Computed values

* AgAu5Sb6 in C2/m: r²SCAN mean Bader basin volume (Ag) 21.1 Å³, mean Bader basin volume (Au) 23.8 Å³, mean Bader basin volume (Sb) 23.2 Å³
* ordered Sr0.75Ca0.25I2 in R-3m: r2SCAN+rVV10 field gradient Vzz (Sr) 1.44 ×10²¹ V/m², field gradient's asymmetry (Sr) 0.12, quadrupole coupling size (Sr) 10.6 MHz, highest NQR line (Sr) 1.77 MHz, field gradient Vzz (Ca) 0.26 ×10²¹ V/m², field gradient's asymmetry (Ca) 0.00
* CoF3 in C2: r2SCAN+U shear modulus 36.4 GPa, Young's modulus 82.4 GPa, Poisson ratio 0.13, density 4.26 g/cm³, hydrostatic bulk modulus 25.0 GPa, universal anisotropy index 2.7 [experiment: CoF3 (hexagonal, R-3c): density 3.88 g/cm³]
* C14H24Cu2O22 in P-1: r2SCAN+rVV10 effective density of valence states at 300 K 5.3e+20 per cm³, distance to the next valence band of its spin 0.00 eV, distance to the valence top of the other spin 0.16 eV
* LaMn4B4 in P2/c: r²SCAN mean Bader charge (La) 1.52 e, mean Bader charge (Mn) 0.52 e, mean Bader charge (B) -0.90 e
* TaIr4Al5 in P4/mmm, Ir-193 Moessbauer spectrometry: r²SCAN mean isomer shift against Ir metal -0.35 mm/s
* C13H12AgN3S2 in P-1: r2SCAN+rVV10 field gradient Vzz (Ag) 5.40 ×10²¹ V/m², field gradient's asymmetry (Ag) 0.53
* PuCdSb2 in P4/nmm: r2SCAN+rVV10 plasma frequency 1.91 eV, rms Fermi velocity 2.37 ×10⁵ m/s, resistivity times mean free path 41.5 ×10⁻¹⁶ Ω m², lowest plasma frequency 0.52 eV, highest plasma frequency 2.31 eV, resistivity times mean free path along best axis 28.8 ×10⁻¹⁶ Ω m²